Simulation summary

At the r2SCAN+rVV10 level, PtCu$_2$Al (space group Fm-3m, #225) (lattice fixed to that of ZrCu$_2$Al) shows an average DOS within approximately ±0.2 eV of the Fermi level of 0.337 states/eV per atom and an average Fermi velocity of 10.15 10⁵ m/s.

At the r2SCAN meta-GGA level, α-Pt$_2$Si (+1% (001) biaxial strain) shows an average DOS within approximately ±0.2 eV of the Fermi level of 0.271 states/eV per atom, an average Fermi velocity of 9.804 10⁵ m/s, a direction-averaged ω$_p$ of 7.218 eV, an intraband plasma frequency ω$_p$ (E ∥ ab) of 6.116 eV, an ω$_p$ ∥ c of 9.026 eV and a direction-averaged ρλ of 10.84 10⁻¹⁶ Ω m².

According to GGA-PBEsol, purple gold (AuAl$_2$) (ε$_{biax}$ = +2% in the (001) plane, all other strains zero) has an average DOS within approximately ±0.2 eV of the Fermi level of 0.309 states/eV per atom, an average Fermi velocity of 10.76 10⁵ m/s, a direction-averaged ω$_p$ of 7.527 eV, an intraband plasma frequency ω$_p$ (E ∥ ab) of 7.596 eV, an ω$_p$ ∥ c of 7.385 eV and a direction-averaged ρλ of 10.36 10⁻¹⁶ Ω m².

At the GGA-PBE level, α-Cr shows an average DOS within approximately ±0.2 eV of the Fermi level of 0.700 states/eV per atom, an average Fermi velocity of 5.208 10⁵ m/s, a Hill-averaged shear modulus G$_H$ of 124.8 GPa, a VRH-averaged elastic modulus E of 322.7 GPa, a C11 of 494.4 GPa and a C12 of 141.7 GPa. In experiments on Cr (Im-3m), the shear modulus is 115.4 GPa, the Young's modulus is 279 GPa (300 K, bulk), the C11 is 346 GPa (single crystal) and the C12 is 67 GPa (bcc).

According to GGA-PBE, hexagonal TiB$_2$ (-1.5% (0001) biaxial strain) has an average DOS within approximately ±0.2 eV of the Fermi level of 0.125 states/eV per atom.

At the AM05 level, Ta$_2$MoN$_3$ (space group P-62m, #189) shows an average DOS within approximately ±0.2 eV of the Fermi level of 0.597 states/eV per atom.

At the DFT-LDA level, body-centered cubic Ba (+2.4% [111] uniaxial strain) shows an average DOS within approximately ±0.2 eV of the Fermi level of 1.234 states/eV per atom, an average Fermi velocity of 3.830 10⁵ m/s, a direction-averaged ω$_p$ of 3.429 eV, an intraband plasma frequency ω$_p$ (E ∥ ab) of 3.418 eV, an ω$_p$ ∥ c of 3.451 eV and a direction-averaged ρλ of 21.70 10⁻¹⁶ Ω m².

At the r2SCAN meta-GGA level, B2 PdCu (space group Pm-3m) (remark: doubtful) shows an average DOS within approximately ±0.2 eV of the Fermi level of 0.528 states/eV per atom.

At the GGA-PBEsol level, rock-salt HfC (space group Fm-3m, #225) (P = 16 GPa) shows an average DOS within approximately ±0.2 eV of the Fermi level of 0.142 states/eV per atom, a direction-averaged ω$_p$ of 3.561 eV and a direction-averaged ρλ of 27.52 10⁻¹⁶ Ω m².

According to GGA-PBEsol, AgCoO2 (space group P63/mmc) (on the lattice of AgInO2) (remark: doubtful) has an average DOS within approximately ±0.2 eV of the Fermi level of 0.359 states/eV per atom.

At the GGA-PBE level, CaPd$_2$Si$_2$ (space group I4/mmm, #139) (lattice fixed to that of CaPd$_2$As$_2$) shows an average DOS within approximately ±0.2 eV of the Fermi level of 0.534 states/eV per atom.

According to DFT-LDA, Zr3NbN4 (space group Pm-3m) has an average DOS within approximately ±0.2 eV of the Fermi level of 0.410 states/eV per atom.